Computed values

rhombohedral calcium iridate [R-3], (0001)-oriented surface, 14.5 Å film by optB88-vdW (remark: doubtful: it includes the strain energy of another functional's geometry) => surface energy 0.9 J/m2
tetragonal actinium oxybromide [P4/nmm], (100)-oriented surface, 6.4 Å film by hybrid DFT (HSE06) => surface energy 0.7 J/m2
tetragonal Sc3Pd2 [P4/mmm], (110)-oriented surface, 9.2 Å film by hybrid DFT (HSE06) (remark: doubtful: it includes the strain energy of another functional's geometry) => surface energy 1.1 J/m2
tetragonal Zr3Ti2Zn [P4/mmm], (110)-oriented surface, 8.6 Å film by PET-MAD-S 1.6 (machine-learned potential) => surface energy 1.7 J/m2
rhombohedral V4Mo [R-3m], (0001)-oriented surface, 8.7 Å film by DFT (r2SCAN) => surface energy 3.2 J/m2
Pt5Al [C2/m], (100) surface, 22.9 Å film by rev-vdW-DF2 (remark: doubtful: it includes the strain energy of another functional's geometry) => surface energy 2.0 J/m2
CaInF6 [Fm-3m], (001) surface, 8.6 Å film by r2SCAN+D3(BJ) => surface energy 0.3 J/m2
La2CuAl6Si4 [R-3m], (10-11) surface, 7.2 Å film by hybrid DFT (HSE06) (remark: doubtful: it includes the strain energy of another functional's geometry) => surface energy 1.2 J/m2
rhombohedral Ti2Pt3Cu3 [R32], (10-10)-oriented surface, 4.0 Å film by HSE12s (remark: doubtful: it includes the strain energy of another functional's geometry) => surface energy 1.7 J/m2
tetragonal CdZn4O5 [I-4], (100)-oriented surface, 3.7 Å film by DFT-PBEsol => surface energy 1.7 J/m2
Sc2NiAl4Si2 [I4/mmm], (001) surface, 9.3 Å film by DFT-PBEsol => surface energy 1.3 J/m2
tetragonal Hf4TiN5 [I4/m], (110)-oriented surface, 19.9 Å film by DFT (r2SCAN) => surface energy 2.4 J/m2
hexagonal iron diboride [P6_3/mmc], (10-10)-oriented surface, 9.6 Å film by DFT-PBEsol => surface energy 2.7 J/m2
trigonal Zn4SSe3 [P3m1], (11-20)-oriented surface, 7.9 Å film by hybrid DFT (HSE06) => surface energy 0.3 J/m2
rhombohedral Cd2STe [R3m], (11-20)-oriented surface, 8.7 Å film by DFT (LDA) (remark: doubtful: it includes the strain energy of another functional's geometry) => surface energy 0.3 J/m2
Na2Cu2CrTe4 [C2/m], (010) surface, 5.9 Å film by DFT-PBEsol => surface energy 0.5 J/m2
Mn3C2 [R-3c], (0001) surface, 6.6 Å film by DFT (r2SCAN) => surface energy 2.3 J/m2
orthorhombic TaIr [Pmma], (100)-oriented surface, 6.9 Å film by DFT (r2SCAN) => surface energy 2.6 J/m2
LaCoSb2 [P4/nmm], (101) surface, 4.0 Å film by MACE-MPA-0 (machine-learned potential) => surface energy 0.6 J/m2
Ta8Sn [I4/mmm], (110) surface, 13.9 Å film by DFT (r2SCAN) => surface energy 3.0 J/m2
monoclinic Sr5Ca2 [C2/c], (001)-oriented surface, 15.9 Å film by WC (remark: doubtful: it includes the strain energy of another functional's geometry) => surface energy 0.7 J/m2
hexagonal Sc3PtGa5 [P-62m], (10-10)-oriented surface, 17.2 Å film by hybrid DFT (HSE06) (remark: doubtful: it includes the strain energy of another functional's geometry) => surface energy 1.6 J/m2
trigonal ZrNiAuAl [P-3m1], (11-20)-oriented surface, 10.6 Å film by DFT-PBEsol => surface energy 1.9 J/m2
Sc4NiCu3 [P4/mmm], (110) surface, 4.5 Å film by DFT (r2SCAN) => surface energy 1.3 J/m2